DFT results

formula & space group & functional & atomic volume [A^3/atom] \\
\hline
Pr7Pt3 & P63mc & r2SCAN & 29.8 \\
monoclinic AgAuO$_{2}$ & P2$_{1}$/c & r2SCAN & 14.4 \\